Computed values

formula & case & theory & remark & length of the new Ru-H bond in the product [Å] \\
\hline
amorphous SiO2 with 4.1 OH per nm², carrying the product of O-H* + Ru(dmpd)2 → O-Ru(dmpd)* + Hdmpd & reaction Ru(dmpd)* + H2 → RuH* + Hdmpd, in-plane cell area 1.45 nm² & r2SCAN+rVV10 & one patch of a glass that a learned potential made; the precursor's own reaction is doubtful; the slab has a lower form & 1.56 \\